First-principles data

Formula, Space group, System, Method, Remark, Result
Al3Ru2 (101) surface, I4/mmm, 6.0 Å thick film, BLYP, -, electronic DOS in a window of about ±0.2 eV centered on the Fermi energy 0.601 states/eV per atom
GaZn3Cu (010) surface, Cmcm, 5.7 Å thick film, DFT-PBEsol, doubtful, electronic DOS in a window of about ±0.2 eV centered on the Fermi energy 0.293 states/eV per atom
ordered Sc2In0.5Ga0.5N (11-20) surface, P-6m2, 8.0 Å thick film, HISS, -, electronic DOS in a window of about ±0.2 eV centered on the Fermi energy 0.434 states/eV per atom
Bi3InTe4, I4/mmm, -, DFT (r2SCAN), -, electronic DOS in a window of about ±0.2 eV centered on the Fermi energy 0.501 states/eV per atom
AlCu2 (001) surface, I41/amd, 5.6 Å thick film, hybrid DFT (HSE06), -, electronic DOS in a window of about ±0.2 eV centered on the Fermi energy 0.332 states/eV per atom
CrMgO3, R-3, -, DFT-PBEsol, -, electronic DOS in a window of about ±0.2 eV centered on the Fermi energy 0.653 states/eV per atom; spin polarisation near the Fermi level 100 %; Voigt–Reuss–Hill shear modulus 77.49 GPa; aggregate Young's modulus Y (VRH) 202.6 GPa; second-order elastic constant C11 301.6 GPa; second-order elastic constant C12 140.6 GPa
ordered Ba0.5Ca0.5PtGa (11-20) surface, P-3m1, 8.8 Å thick film, hybrid DFT (HSE06), -, electronic DOS in a window of about ±0.2 eV centered on the Fermi energy 0.457 states/eV per atom
Heusler GaFe2Ti, -, -, DFT (LDA), -, electronic DOS in a window of about ±0.2 eV centered on the Fermi energy 0.929 states/eV per atom; average Fermi velocity 2.027 10⁵ m/s; spin polarisation near the Fermi level -68.00 %; highest spin magnetic moment among all atomic sites 0.517 μB
In3Pd2Sr2 (001) surface, C2/m, 20.9 Å thick film, HSEsol, -, electronic DOS in a window of about ±0.2 eV centered on the Fermi energy 0.411 states/eV per atom
InZr4C2S (11-20) surface, P-6m2, 8.4 Å thick film, HISS, -, electronic DOS in a window of about ±0.2 eV centered on the Fermi energy 0.467 states/eV per atom
Ni5Ge, -, "(100)-oriented slab, thickness ≈ 11 Å, Co substituted for the outermost Ni", HISS, -, electronic DOS in a window of about ±0.2 eV centered on the Fermi energy 0.211 states/eV per atom; spin polarisation near the Fermi level 11.37 %; highest spin magnetic moment among all atomic sites 1.927 μB
Zn3Ta (0001) surface, P63/mmc, 6.7 Å thick film, vdW-DF3-opt1, -, electronic DOS in a window of about ±0.2 eV centered on the Fermi energy 0.955 states/eV per atom
Zn2Au2Ni (001) surface, C2/m, 10.6 Å thick film, DFT (r2SCAN), -, electronic DOS in a window of about ±0.2 eV centered on the Fermi energy 0.412 states/eV per atom
Al4PtRh3 (110) surface, P4/mmm, 4.1 Å thick film, r2SCAN+SOC, -, electronic DOS in a window of about ±0.2 eV centered on the Fermi energy 0.439 states/eV per atom
MnSnAgTe3 (010) surface, P21/m, 8.1 Å thick film, hybrid DFT (HSE06), -, electronic DOS in a window of about ±0.2 eV centered on the Fermi energy 0.207 states/eV per atom; spin polarisation near the Fermi level 98.16 %; highest spin magnetic moment among all atomic sites 4.292 μB
Al2NiSr (11-20) surface, R-3m, 10.4 Å thick film, hybrid DFT (HSE06), doubtful, electronic DOS in a window of about ±0.2 eV centered on the Fermi energy 0.489 states/eV per atom
ScTe3, Cmcm, "2D slab, 2-layer slab", TASK, -, electronic DOS in a window of about ±0.2 eV centered on the Fermi energy 0.178 states/eV per atom
Ga2Co4Ca3 (010) surface, C2/m, 4.1 Å thick film, DFT (r2SCAN), -, electronic DOS in a window of about ±0.2 eV centered on the Fermi energy 0.576 states/eV per atom; spin polarisation near the Fermi level -37.59 %; highest spin magnetic moment among all atomic sites 1.795 μB
Al3ZnRu2 (110) surface, P4/mmm, 8.8 Å thick film, r2SCAN-L, -, electronic DOS in a window of about ±0.2 eV centered on the Fermi energy 0.356 states/eV per atom
InRuLa (10-10) surface, P-62m, 6.4 Å thick film, DFT-PBEsol, -, electronic DOS in a window of about ±0.2 eV centered on the Fermi energy 0.484 states/eV per atom
IrNiO4, -, "(001) film, about 10 Å thick (on the ordered crystal's own axes), with S for the outermost O", DFT-PBEsol, -, electronic DOS in a window of about ±0.2 eV centered on the Fermi energy 0.658 states/eV per atom
In3ZnBa (100) surface, I4mm, 7.1 Å thick film, hybrid DFT (HSE06), doubtful, electronic DOS in a window of about ±0.2 eV centered on the Fermi energy 0.566 states/eV per atom
Mo3Ta2, R-3m, -, HSE12s, -, electronic DOS in a window of about ±0.2 eV centered on the Fermi energy 0.382 states/eV per atom
ZnNiBe6 (11-20) surface, R-3m, 5.5 Å thick film, DFT (r2SCAN), -, electronic DOS in a window of about ±0.2 eV centered on the Fermi energy 0.350 states/eV per atom